We ran DFT (r2SCAN) on trigonal MgCd3Zn2Se6 (magnesium cadmium zinc selenide) (P3m1) and found that its shear modulus (Hill average) is 18.11 GPa, its Young's modulus (Hill average) is 48.90 GPa, its elastic constant C11 is 77.70 GPa, its elastic constant C12 is 42.81 GPa and its elastic constant C13 is 37.95 GPa.
We ran DFT (r2SCAN) on Hf2CS MAX phase (P63/mmc) (-1% biaxial strain in the (0001) plane) and found that its volume is 14.6 Å³/atom.
We ran PET-OMat-S (machine-learned potential) on Ni6PtGe4 (P3m1) and found that its elastic constant C44 is 25.62 GPa, its Poisson's ratio (Hill average) is 0.414, its longitudinal speed of sound in a polycrystal is 4.501 km/s, its transverse speed of sound in a polycrystal is 1.722 km/s and its elastic Debye temperature is 244.6 K.
When orthorhombic ordered Y3Au2Al0.5Ga0.5 (Pmmm) is calculated with HISS (remark: doubtful: it includes the strain energy of another functional's geometry), the energy relative to the I4/mmm order is -3.085 meV/atom.
We ran DFT (r2SCAN) on B2 AlIr (+2% strain applied along the [110] axis) and found that its density of states within about 0.2 eV of the Fermi level is 0.304 states/eV per atom, its mean Fermi velocity is 4.143 10⁵ m/s, its energy relative to the unstrained cell is 5.786 meV/atom and its uniaxial stress, positive in tension is 6.698 GPa.
When V10NbW (C2/m) (Immm order) is calculated with hybrid DFT (HSE06), the density of states within about 0.4 eV of the Fermi level is 1.161 states/eV per atom.
When tetragonal Sr3TiFe2O9 (strontium titanium iron oxide) (P4/mmm) (-0.8% strain applied along the [110] axis) is calculated with TASK, the magnetic moment is 0.53 μB/atom.
We ran DFT-PBEsol on monoclinic intermetallic Au4Ag2Cd3 (C2/m) ((010) in-plane biaxial strain of -0.8%) and found that its density of states within about 0.2 eV of the Fermi level is 0.315 states/eV per atom, its energy relative to the unstrained cell is 0.968 meV/atom and its mean in-plane stress, positive in tension is -1.174 GPa.